V2CrTa3C6 [P-6] by LDA (VWN) (remark: doubtful: it includes the strain energy of another functional's geometry) => formation energy referenced to the P-6 phases of VTaC₂ and CrTaC₂ -18.05 meV atom⁻¹